| crystal | symmetry | method | remark | result |
|---|---|---|---|---|
| hexagonal WN | P6_3mc | DFT-r2SCAN | - | second-order elastic constant C13 255.1 GPa; second-order elastic constant C33 685.9 GPa; second-order elastic constant C44 63.24 GPa; Poisson's ratio from the Hill-averaged bulk and shear moduli 0.401; longitudinal sound speed in the polycrystalline material 5.406 km s⁻¹; S-wave velocity of the polycrystalline material 2.202 km s⁻¹ |
| tetragonal Zr2SrCaO6 | P4/mmm | DFT-PBE | doubtful | harmonic average of the effective mass of holes over crystal directions 1.291 m_e |